Compound, Space group, Case, Functional, Remark, Result
reaction MoO2(acac)2* + H* → MoO2(acac)* + Hacac* on Mo(110), -, "Hacac: acetylacetone (enol), acac: acetylacetonate", harmonic transition-state theory on RPBE//rev-vdW-DF2, "the saddle is only one stage's, and another may be higher; DFT didn't follow the whole path", "log10 of the forward rate constant in s⁻¹ (200 °C, per site at unit coverages) -7.6; log10 of the forward rate constant in s⁻¹ (300 °C, per site at unit coverages) -4.0; log10 of the forward rate constant in s⁻¹ (400 °C, per site at unit coverages) -1.4; log10 of the backward rate constant in s⁻¹ (300 °C, per site at unit coverages) 5.2"
a-Al₂O₃ with a surface OH coverage of 7.2 per nm², -, "reaction O-[C4H12NSi]* + Hf(NMe2)4 → O-Hf(NMe2)3* + [C4H12NSi]NMe2 (Hf(NMe2)4 = tetrakis(dimethylamido)hafnium) at a full inhibitor layer of bis(dimethylamino)dimethylsilane (bound by SiMe2(NMe2)2 + H* → SiC4H12N* + C2H7N; 1.8 per nm²), less one molecule per cell,, in-plane cell area 1.11 nm²", r²SCAN+rVV10, not checked against measurements; one patch of a glass that a learned potential made; the slab has a lower form, reaction energy (from the separated reactants to the adsorbed products) -0.22 eV; reaction energy (from the separated reactants to the separated products) -0.03 eV
reaction Ru(CH2CHCHCH2)(PhEt)* → Ru(cyclo[C(CHCH3)CHCHCHCHCH])(CH2CHCHCH2)* + H* on Ru(0001) precovered with 7.5 H per nm², -, "1.59 nm² cell, PhEt: ethylbenzene", r²SCAN+rVV10//rev-vdW-DF2, the same calculation in rev-vdW-DF2 missed its lab check on clean surfaces' barriers, "activation barrier from the adsorbed reactant 0.37 eV; energy of the transition state relative to the gas-phase reactant -3.25 eV; energy of the transition state less that on the clean surface, both relative to the gas 0.20 eV"
α-quartz O₂Si, -, "C_{Si}–N_{O} complex, C1 geometry, q = -1", RPBE at r²SCAN's lattice, the structure may be metastable in r2SCAN, bond length C-N (at the defect) 1.326 Å
RhSi, Pnma, "free-standing [010] nanowire (d = 0.47 nm), 4 atoms per unit cell, composition Rh₂Si₂", r2SCAN, not checked against measurements, excess energy over the bulk crystal (0 K) 1.514 eV/atom; excess energy per nominal surface area (0 K) 2.11 J/m²
monoclinic ZrO2(010) between TiN(001) electrodes with 5.5 more O per nm², -, "N vacancy (in the electrode's outer plane; nearest its centre are O at 0.1 Å, Ti at 2.1 Å and Ti at 2.1 Å) in a stack", PBEsol on r²SCAN geometries, atoms' shifts narrowly missed their lab check; one small model of the interface; includes a wider rearrangement of the stack; atoms move off their sites, "initial-state N 1s binding-energy shift caused by the defect (one atom 2.8 Å from the defect's centre) 0.03 eV; initial-state O 1s binding-energy shift caused by the defect (one atom 2.9 Å from the defect's centre) -0.10 eV; initial-state N 1s binding-energy shift caused by the defect (mean over 2 atoms 2.9 Å from the defect's centre, the lower in value of 2 sorts there) 0.03 eV; initial-state N 1s binding-energy shift caused by the defect (one atom 2.9 Å from the defect's centre, the higher in value of 2 sorts there) 0.17 eV; initial-state N 1s binding-energy shift caused by the defect (one atom 3.0 Å from the defect's centre, the lower in value of 2 sorts there) 0.00 eV; initial-state N 1s binding-energy shift caused by the defect (one atom 3.0 Å from the defect's centre, the higher in value of 2 sorts there) 0.06 eV"
"amorphous Si₂N₂O surface with 1.7 NH₂/nm², 3.4 OH/nm² and 3.4 NH/nm²", -, "etch step (*NH)2(*O)Si(OH) + HF(g) → (*NH)2SiF(OH) + *OH (HF breaking the Si-O back bond, with a neighbouring group of the surface as the proton's relay), Si site with initial bond lengths Si-O 1.62, 1.66 Å and Si-N 1.70, 1.73 Å, breaking the 1.66 Å bond, 1.18 nm² cell", r²SCAN+rVV10, "its edge-sharing tetrahedra may be unusually reactive; one patch of a glass that a learned potential made; one site of one small amorphous model; the surface is metastable, as it has a lower form", computed gap of the thin slab with its surface states (with the products adsorbed) 4.45 eV
cubic In₂O₃, -, "Cu_{In}, charge 0, spin 1, on the In site with 6 O at a mean 2.18 Å, about S6 symmetry, nucleus: In with 6 O at 2.13 to 2.22 Å, 3.3 Å from the atom with the most spin, mean of 6 alike", HSE06, the isotropic part lacks core polarization, principal ¹¹⁵In hyperfine value (smallest in size) -31.6 MHz; principal ¹¹⁵In hyperfine value (middle in size) -32.1 MHz; principal ¹¹⁵In hyperfine value (largest in size) -32.1 MHz
polar orthorhombic (Pca21) HfO2 with Al on 6.25% of the cation sites and compensating vacancies on 1.56% of the O sites, -, "(001) film at +2% biaxial strain, one quasi-random Hf30Al2O63 cell, uniform polarization reversal with oxygen crossing the cation planes, through Pbcm", r²SCAN+rVV10, -, mean travel of the anions relative to the cations 0.785 Å; effective charge of an anion over its travel -2.07 e
the reaction AlCl2I* → AlCl2* + I* on Al/Sc-terminated Al3Sc(111), -, -, harmonic transition-state theory on optB88-vdW//rev-vdW-DF2, the same calculation in rev-vdW-DF2 missed its lab check on barriers, "log10 of the forward rate constant in s⁻¹ (200 °C) 11.6; log10 of the forward rate constant in s⁻¹ (300 °C) 11.8; log10 of the forward rate constant in s⁻¹ (400 °C) 11.9; log10 of the backward rate constant in s⁻¹ (300 °C, per site at unit coverages) 10.5; log10 of the reaction probability per collision from the gas (300 °C) 0.0"
sixth transition state in the aqueous cleavage of the Si-N bond of Si(NH2)F2-N(SiH3)2 (a cluster model of silicon nitride) by H3PO4, -, "3 further explicit waters, etchant at 1 mol/L, associative path; at this point: Si-N breaks", B3LYP-D4/C-PCM, -, Si-N distance (bond to the leaving group) 2.572 Å; magnitude of the imaginary frequency 103 cm-1
isolated system of one neutral beryllium atom and one neutral boron atom, -, "lowest state found, referenced to the free atoms", scalar-relativistic ωB97M-V, not checked against measurements, interaction energy (0.25 Å apart) 384.2 eV; interaction energy (0.3 Å apart) 261.6 eV; interaction energy (0.35 Å apart) 183.5 eV; interaction energy (0.4 Å apart) 132.5 eV; interaction energy (0.45 Å apart) 98.40 eV; interaction energy (0.5 Å apart) 75.12 eV
LuRhSn, P6̄2m, at the r2SCAN equilibrium geometry, r2SCAN, -, mean Fermi velocity 4.86 ×10⁵ m/s
Heusler Ag₂InLi, -, "(110)-oriented single crystal, current in the (110) plane at 90° to [11̄0], completely diffuse boundary scattering at the surfaces", r²SCAN + a Boltzmann size-effect model, not checked against measurements; its bulk resistivity comes from a calculation that missed its lab check, square-wire resistivity at 295 K (5 nm wide) 26.7 μΩ cm; square-wire resistivity at 295 K (10 nm wide) 17.0 μΩ cm; square-wire resistivity at 295 K (20 nm wide) 12.1 μΩ cm
In–O bond rupture by aqueous HF attack on indium silicate modeled as the [In(OH)₃–OSi(OH)₃]⁻ cluster, -, "pathway with the entering group first bound to the metal, at 1 M etchant with 3 more explicit waters", B3LYP-D4/C-PCM, "this method missed its lab check; the metal has fewer neighbors than in many solids, so may react far more easily than its film; the metal may hold too few waters; ωB97M-V's barriers on metals are below measured ones; forms with a further bridge, which can be much lower, were left out", Gibbs energy rise at 25 °C (between the two points that set ωB97M-V's barrier) 24.7 kJ/mol
"dissociative electron ionisation of an isolated FeF molecule into Fe⁺, neutral F and 2 outgoing electrons", -, -, CCSD(T)//ωB97X-D3(BJ), not checked against measurements; a ground state's spin is unsure, thermochemical threshold energy at 0 K 12.58 eV